Calculated properties

## HfNi7As2 (I4/mmm), neutral Ni vacancy (4-fold site), 50-atom cell, from the pure elements
GGA-PBEsol results
formation energy: 0.06 eV